Computed values

adsorbate-free MgO(100), reaction Mg(CH3COO)* + CH3COOH(g) → Mg(CH3COO)2* + H* (on O) at a top Mg atom (originally bonded to 5 O), 1.41 nm² surface cell by ωB97M-V//r2SCAN+rVV10 (remark: not checked against measurements; a state may be metastable) → energy of reaction for ligand uptake -0.91 eV
amorphous HfF4, reaction Hf(acac)2* + F* + Hacac(g) → Hf(acac)3* + HF(g) at a top Hf atom (originally bonded to 6 F), 1.39 nm² cell by rev-vdW-DF2//r2SCAN+rVV10 (remark: not checked against measurements; a state may be metastable; crowded by its periodic images; includes a rearrangement of the surface; one site of one small amorphous model) → energy of reaction for ligand uptake 0.53 eV
(-111) face of β-ZrF4, reaction ZrCl3* + F* + HCl(g) → ZrCl4* + HF(g) at a top Zr atom (originally bonded to 6 F), 1.80 nm² surface cell by ωB97M-V//r2SCAN+rVV10 (remark: not checked against measurements; a state may be metastable) → energy of reaction for ligand uptake 0.71 eV
fluorinated wurtzite ZnO(10-10), with 11.9 F per nm², reaction Zn* + F* + HBr(g) → ZnBr* + HF(g) at a top Zn atom (originally bonded to 4 F and 1 O), 1.34 nm² cell by ωB97M-V//r2SCAN+rVV10 (remark: not checked against measurements; the surface is metastable, as it has a lower form) → energy of reaction for ligand uptake -0.76 eV
bare bixbyite Y2O3(111), reaction Y(acac)2* + Hacac(g) → Y(acac)3* + H* (on O) at a top Y atom (originally bonded to 5 O), 1.94 nm² cell by RPBE//r2SCAN+rVV10 (remark: not checked against measurements; a state may be metastable) → energy of reaction for ligand uptake -0.06 eV
MgF2(110), reaction Mg* + F* + SiI4(g) → MgI* + SiFI3(g) at a top Mg atom (originally bonded to 5 F), 1.58 nm² surface cell by ωB97M-V//r2SCAN+rVV10 (remark: not checked against measurements) → energy of reaction for ligand uptake -0.09 eV
clean monoclinic HfO2(-111) surface, reaction Hf(OCH3)* + CH3OH(g) → Hf(OCH3)2* + H* (on O) at a top Hf atom (originally bonded to 6 O), 1.31 nm² surface cell by HSE06-D3(BJ)//r2SCAN+rVV10 (remark: not checked against measurements) → energy of reaction for ligand uptake -1.57 eV
six-coordinated surface site of ScF3(100), reaction Sc* + F* + Hacac(g) → Sc(acac)* + HF(g) at a top Sc atom (originally bonded to 6 F), 1.62 nm² surface cell by r2SCAN+rVV10 (remark: not checked against measurements) → energy of reaction for ligand uptake -0.88 eV
amorphous Al2O3 with 7.2 F per nm², reaction AlH* + F* + H2(g) → AlH2* + HF(g) at a top Al atom (originally bonded to 2 O and 2 F), 1.11 nm² cell by ωB97M-V//r2SCAN+rVV10 (remark: not checked against measurements; a state may be metastable; one patch of a glass that a learned potential made; the surface is metastable, as it has a lower form) → energy of reaction for ligand uptake 2.13 eV
amorphous-phase HfO2, θ(F) = 6.7 nm⁻², reaction Hf(OCH3)2* + F* + CH3OH(g) → Hf(OCH3)3* + HF(g) at a top Hf atom (originally bonded to 5 F and 1 O), 1.19 nm² surface cell by HSE06-D3(BJ)//r2SCAN+rVV10 (remark: not checked against measurements; one patch of a glass that a learned potential made; the surface is metastable, as it has a lower form) → energy of reaction for ligand uptake 0.25 eV
β-PbF2(111), reaction Pb* + F* + CH3OH(g) → Pb(OCH3)* + HF(g) at a top Pb atom (originally bonded to 7 F), 1.35 nm² cell by RPBE//r2SCAN+rVV10 (remark: not checked against measurements) → energy of reaction for ligand uptake 1.90 eV
clean rutile TiO2(110) surface, reaction Ti(hfac)2* + Hhfac(g) → Ti(hfac)3* + H* (on O) at a top Ti atom (originally bonded to 5 O), 1.15 nm² surface cell by r2SCAN+rVV10 (remark: not checked against measurements; a state may be metastable; crowded by its periodic images; sensitive to the slab's thickness) → energy of reaction for ligand uptake -0.87 eV
α-AlF3(01-12) decorated with a single added AlF3 unit, reaction Al* + F* + Hacac(g) → Al(acac)* + HF(g) at the added Al atom (originally bonded to 5 F), 1.92 nm² surface cell by ωB97M-V//r2SCAN+rVV10 (remark: not checked against measurements; a state may be metastable) → energy of reaction for ligand uptake -0.93 eV
HfF4(100), reaction HfBr2* + F* + HBr(g) → HfBr3* + HF(g) at a top Hf atom (originally bonded to 6 F), 1.52 nm² surface cell by HSE06-D3(BJ)//r2SCAN+rVV10 (remark: not checked against measurements; a state may be metastable) → energy of reaction for ligand uptake 0.50 eV
CoCl2(10-14), reaction Co(CH3CN)* + CH3CN(g) → Co(CH3CN)2* at a top Co atom (originally bonded to 5 Cl), 1.49 nm² cell by RPBE//r2SCAN+rVV10 (remark: not checked against measurements) → energy of reaction for ligand uptake 0.08 eV
ZnF2(110) with one added ZnF2 unit, reaction ZnCl* + F* + SiCl4(g) → ZnCl2* + SiFCl3(g) at the added Zn atom (originally bonded to 5 F), 1.65 nm² cell by RPBE//r2SCAN+rVV10 (remark: not checked against measurements) → energy of reaction for ligand uptake -0.68 eV
clean monoclinic ZrO2(-111) surface, reaction Zr* + CH3COOH(g) → Zr(CH3COO)* + H* (on O) at a top Zr atom (originally bonded to 6 O), 1.33 nm² surface cell by ωB97M-V//r2SCAN+rVV10 (remark: not checked against measurements) → energy of reaction for ligand uptake -2.92 eV
5-fold site on the GaF3(01-12) surface, reaction GaCl2* + F* + HCl(g) → GaCl3* + HF(g) at a top Ga atom (originally bonded to 5 F), 2.01 nm² surface cell by r2SCAN+rVV10 (remark: not checked against measurements; a state may be metastable) → energy of reaction for ligand uptake 0.74 eV
LiF(100), reaction Li* + F* + Hhfac(g) → Li(hfac)* + HF(g) at a top Li atom (originally bonded to 5 F), 1.18 nm² cell by r2SCAN+rVV10 (remark: not checked against measurements) → energy of reaction for ligand uptake 0.64 eV
GaN(0001), with three F for every four top Ga atoms, reaction GaCl2* + F* + HCl(g) → GaCl3* + HF(g) at a top Ga atom (originally bonded to 3 N and 3 F), 1.40 nm² surface cell by r2SCAN+rVV10 (remark: not checked against measurements; a state may be metastable; the polar slab has an unscreened field) → energy of reaction for ligand uptake -0.32 eV
amorphous SiO2 with 4.1 F per nm², reaction Si* + F* + CH4(g) → Si(CH3)* + HF(g) at a top Si atom (originally bonded to 3 O and 1 F), 1.45 nm² cell by HSE06-D3(BJ)//r2SCAN+rVV10 (remark: not checked against measurements; one patch of a glass that a learned potential made) → energy of reaction for ligand uptake 1.32 eV
bare bixbyite In2O3(111), reaction In* + H(Me2amd)(g) → In(Me2amd)* + H* (on O) (Me2amd = N,N'-dimethylacetamidinate) at a top In atom (originally bonded to 5 O), 1.78 nm² cell by RPBE//r2SCAN+rVV10 (remark: not checked against measurements) → energy of reaction for ligand uptake -0.20 eV
fluorinated β-Ga2O3(010), with 11.6 F per nm², reaction Ga* + F* + HNMe2(g) → Ga(NMe2)* + HF(g) at a top Ga atom (originally bonded to 3 F and 2 O), 1.37 nm² cell by ωB97M-V//r2SCAN+rVV10 (remark: not checked against measurements; the surface is metastable, as it has a lower form) → energy of reaction for ligand uptake -0.54 eV
Co(0001) with an adatom, reaction Co(CO)2* + CO(g) → Co(CO)3* at the added Co atom (originally bonded to 3 Co), 1.31 nm² surface cell by RPBE//r2SCAN+rVV10 (remark: not checked against measurements; a state may be metastable) → energy of reaction for ligand uptake -0.77 eV
non-crystalline AlOF, reaction AlCl2* + F* + SiCl4(g) → AlCl3* + SiFCl3(g) at a top Al atom (originally bonded to 4 F and 2 O), on a reconstructed surface, cell area 1.39 nm² by r2SCAN+rVV10 (remark: not checked against measurements; a state may be metastable; one site of one small amorphous model) → energy of reaction for ligand uptake 0.27 eV
adsorbate-free Cr2O3(01-12), reaction Cr* + CH3SH(g) → Cr(SCH3)* + H* (on O) at a top Cr atom (originally bonded to 5 O), 1.32 nm² surface cell by ωB97M-V//r2SCAN+rVV10 (remark: not checked against measurements) → energy of reaction for ligand uptake -1.57 eV
InF3(01-12), reaction In(py)* + pyridine(g) → In(py)2* (py = pyridine) at a top In atom (originally bonded to 6 F), 1.17 nm² surface cell by HSE06-D3(BJ)//r2SCAN+rVV10 (remark: not checked against measurements; a state may be metastable; crowded by its periodic images) → energy of reaction for ligand uptake -0.88 eV
SnF4(001), reaction Sn* + F* + Hacac(g) → Sn(acac)* + HF(g) at a top Sn atom (originally bonded to 6 F), 1.65 nm² surface cell by ωB97M-V//r2SCAN+rVV10 (remark: not checked against measurements) → energy of reaction for ligand uptake -0.68 eV